Calculated properties

At the HSE06 level, Rb₁₁La₈Ta₁₂O₄₇(OH) (No. 1) shows an atomic volume of 18.8 Å3/atom. According to r2SCAN, the (0001) facet of barium chromium nitride (Ba₃CrN₃) (No. 176) (nonmagnetic calculation) has a specific surface energy of 0.59 J m-2.